DFT results

Task: estimate the PET-MAD-S 1.6 (machine-learned potential) result for InW₃ in Fm3̄m.
Answer: atomic volume 16.9 Å^3/atom

Q: What does DFT-PBE give for a two-dimensional (2D) nanosheet of ordered Cd₀.₅Mg₀.₅Cl₂?
A: The ΔH_f is -1.50 eV atom⁻¹.